r2SCAN predicts that a Zn atom (with a share of the trapped electrons; neighbours O at 1.91 and 2.03 Å; nearest metal Ga at 2.50 Å; 1.75 Å from the defect) at an O vacancy (charge 0; the missing O was bonded to 1 Ga and 3 Zn; nearest metals Zn at 1.7 Å, Ga at 1.8 Å, Zn at 2.2 Å, Zn at 3.3 Å and Zn at 3.5 Å) in amorphous InGaZnO4 of low density (5.53 g/cm³) (remark: such values missed their lab check; a learned potential made the glass) has a C_Q (e²qQ/h) of ⁶⁷Zn of 38.0 MHz and an asymmetry ηQ of the quadrupole coupling tensor of 0.61.